DFT results

r2SCAN molecular dynamics predicts that the recoil ejection of H from the surface of germanium (100) (clean p(2×2) asymmetric-dimer starting surface, HCl uptake 1.6 nm⁻²) (3.286 eV H recoil perpendicular to and away from the surface, site 0.51 Å below the outermost atom, 1 H–Ge surface bond, cell area 1.28 nm², 0 K, one run) has a maximum force opposing ejection of the H atom of 2.72 eV/Å, a vertical rise Δz of H at maximum force of 0.53 Å, a zenith angle of the direction of travel as the ejected H clears the surface of 25 degrees, a lateral kinetic energy of the H atom as it clears the surface of 0.04 eV, a kinetic energy in the slab upon escape of the hydrogen atom of 0.02 eV and a max atomic displacement (slab atoms, at the time of H escape) of 0.03 Å.